First-principles data

formula & symmetry & functional & result \\
\hline
RbPH$_{2}$Cl$_{8}$ & #2 & r²SCAN+rVV10 & mean Bader charge (Rb) 0.89 e; mean Bader charge (P) 2.11 e; mean Bader charge (H) 0.37 e; mean Bader charge (Cl) -0.47 e \\
Cs$_{3}$IF$_{2}$ & #71 & r²SCAN+rVV10 & mean Bader charge (Cs) 0.86 e; mean Bader charge (I) -0.81 e; mean Bader charge (F) -0.89 e \\
Y$_{4}$InSnN & #63 & r²SCAN & mean Bader charge (Y) 1.62 e; mean Bader charge (In) -2.24 e; mean Bader charge (Sn) -2.22 e; mean Bader charge (N) -2.02 e \\
Np2N & P-3m1 & r²SCAN & mean Bader charge (Np) 0.78 e; mean Bader charge (N) -1.57 e \\
kagome-staircase manganese(II) orthovanadate & - & r²SCAN+U & mean Bader charge (Mn) 1.61 e; mean Bader charge (V) 2.27 e; mean Bader charge (O) -1.17 e \\
AgAu$_{4}$Zn$_{7}$ & #2 & r²SCAN & mean Bader charge (Ag) -0.11 e; mean Bader charge (Au) -0.68 e; mean Bader charge (Zn) 0.41 e \\
La$_{2}$Ir$_{4}$Ga$_{3}$Sn & #115 & r²SCAN & mean Bader charge (La) 1.67 e; mean Bader charge (Ir) -1.30 e; mean Bader charge (Ga) 0.43 e; mean Bader charge (Sn) 0.56 e \\
C$_{7}$H$_{4}$O$_{3}$S & #14 & r²SCAN+rVV10 & mean Bader charge (C) 0.34 e; mean Bader charge (H) 0.24 e; mean Bader charge (O) -1.20 e; mean Bader charge (S) 0.30 e \\
ScRhPdSb & #216 & r²SCAN & mean Bader charge (Sc) 1.59 e; mean Bader charge (Rh) -0.93 e; mean Bader charge (Pd) -0.66 e; mean Bader charge (Sb) 0.00 e \\
KMnScS$_{3}$ & #63 & r²SCAN & mean Bader charge (K) 0.84 e; mean Bader charge (Mn) 1.11 e; mean Bader charge (Sc) 1.86 e; mean Bader charge (S) -1.27 e \\
Mg2VPt3Sb3 & Cc & r²SCAN & mean Bader charge (Mg) 1.64 e; mean Bader charge (V) 1.30 e; mean Bader charge (Pt) -1.64 e; mean Bader charge (Sb) 0.11 e \\
Y5Ru2Te2 & Cmce & r²SCAN+rVV10 & mean Bader charge (Y) 1.55 e; mean Bader charge (Ru) -2.39 e; mean Bader charge (Te) -1.49 e \\
MgTi$_{2}$S$_{4}$ & #12 & r²SCAN & mean Bader charge (Mg) 1.70 e; mean Bader charge (Ti) 1.70 e; mean Bader charge (S) -1.28 e \\
Sc$_{2}$ZnIn & #123 & r²SCAN & mean Bader charge (Sc) 1.38 e; mean Bader charge (Zn) -1.43 e; mean Bader charge (In) -1.33 e \\
CsRbPuBr$_{6}$ & #9 & r²SCAN+U & mean Bader charge (Cs) 0.87 e; mean Bader charge (Rb) 0.89 e; mean Bader charge (Pu) 2.10 e; mean Bader charge (Br) -0.64 e \\
Sc$_{2}$ZnGa$_{8}$ & #123 & r²SCAN & mean Bader charge (Sc) 1.43 e; mean Bader charge (Zn) -0.06 e; mean Bader charge (Ga) -0.35 e \\
Rb$_{3}$Ac$_{2}$PuS$_{6}$ & #12 & r²SCAN+rVV10 & mean Bader charge (Rb) 0.80 e; mean Bader charge (Ac) 2.06 e; mean Bader charge (Pu) 1.85 e; mean Bader charge (S) -1.39 e \\
RbCuF$_{4}$ & #14 & r²SCAN & mean Bader charge (Rb) 0.93 e; mean Bader charge (Cu) 1.62 e; mean Bader charge (F) -0.64 e \\
indium(I) fluoride & #129 & r²SCAN+rVV10 & mean Bader charge (In) 0.83 e; mean Bader charge (F) -0.83 e \\
Rb$_{2}$Li$_{2}$ZrSe$_{4}$ & #12 & r²SCAN+rVV10 & mean Bader charge (Rb) 0.79 e; mean Bader charge (Li) 0.87 e; mean Bader charge (Zr) 2.09 e; mean Bader charge (Se) -1.35 e \\
ScHf$_{3}$As$_{4}$ & #139 & r²SCAN & mean Bader charge (Sc) 1.61 e; mean Bader charge (Hf) 1.75 e; mean Bader charge (As) -1.72 e \\
Mn$_{5}$Co$_{6}$Ge & #71 & r²SCAN & mean Bader charge (Mn) 0.50 e; mean Bader charge (Co) -0.41 e; mean Bader charge (Ge) -0.07 e \\
KPdPaTe$_{3}$ & #63 & r²SCAN+rVV10 & mean Bader charge (K) 0.80 e; mean Bader charge (Pd) -0.38 e; mean Bader charge (Pa) 1.87 e; mean Bader charge (Te) -0.76 e \\
FeRu3O6 & Cmmm & r²SCAN+U & mean Bader charge (Fe) 1.49 e; mean Bader charge (Ru) 1.62 e; mean Bader charge (O) -1.06 e \\